Calculated properties

Mn2Fe3Ni2 [I4mm], -2% (110) biaxial strain / MEAM (force field) / mean atomic volume: 11.6 A^3/atom